Simulation summary

1. ordered AlSb₀.₂₅As₀.₇₅ (P4̄3m, no. 215), (100) surface: r2SCAN+rVV10 surface energy γ 1.20 J/m²
2. Ni2GaO4 (Imma), (130) surface: r2SCAN surface energy γ 1.39 J/m²
3. Li2Zr3N4 (R-3m), (0001) surface: r2SCAN surface energy γ 0.47 J/m²
4. Ir₂SrAs₂ (I4/mmm, no. 139), (105) surface: r2SCAN surface energy γ 0.66 J/m²